First-principles data

We ran PET-OMat-S (machine-learned potential) on tetragonal zirconium oxysulfide (-0.75% (001) biaxial strain) and found that its strain energy per atom is 1.362 meV atom⁻¹ and its half-trace of the in-plane stress tensor (compression negative) is -2.114 GPa. When forsterite (magnesium orthosilicate) [Pnma, #62] (uniaxially strained by +1.6% along [100], zero transverse strain) is calculated with rigid-ion Morse (force field), the strain energy per atom is 1.415 meV atom⁻¹ and the uniaxial stress (+ tensile, − compressive) is 2.603 GPa. When HZO [Pc, #7] (under uniaxial strain of -0.8% in the [001] direction) is calculated with SevenNet-0 (machine-learned potential), the strain energy per atom is 0.613 meV atom⁻¹ and the uniaxial stress (+ tensile, − compressive) is -2.137 GPa. When indium tantalate [Cmmm, #65] (-1% (100) biaxial strain) is calculated with PET-MAD-S 1.6 (machine-learned potential), the strain energy per atom is 3.524 meV atom⁻¹ and the half-trace of the in-plane stress tensor (compression negative) is -4.761 GPa. When Nb$_{3}$ZrC$_{4}$ [R$\bar{3}$m, #166] (+3% biaxial strain parallel to (0001), zero out-of-plane strain) is calculated with PET-OMAD-S (machine-learned potential), the strain energy per atom is 35.96 meV atom⁻¹ and the half-trace of the in-plane stress tensor (compression negative) is 15.94 GPa. We ran PET-OMat-S (machine-learned potential) on W$_{3}$Ta [Ama2, #40] (under uniaxial strain of +2.25% in the [001] direction) and found that its strain energy per atom is 6.265 meV atom⁻¹ and its uniaxial stress (+ tensile, − compressive) is 5.278 GPa. We ran GFN1-xTB (tight binding) on AlB$_{5}$N$_{6}$ [R32, #155] (+1% (0001) biaxial strain) and found that its strain energy per atom is 5.468 meV atom⁻¹ and its half-trace of the in-plane stress tensor (compression negative) is 8.398 GPa. When LiAuF6 [R-3] (+1.6% biaxial strain in the (0001) plane, other dimensions held) is calculated with DFT (LDA), the strain energy per atom is 1.919 meV atom⁻¹ and the half-trace of the in-plane stress tensor (compression negative) is 1.756 GPa.